DFT results

Formula & Case & Theory & Maximum bond angle θ(Cl-Ti-N) [°] \\
\hline
gaseous TiCl4(NH3) & name: amminetetrachlorotitanium & ωB97X-D3(BJ) & 180 \\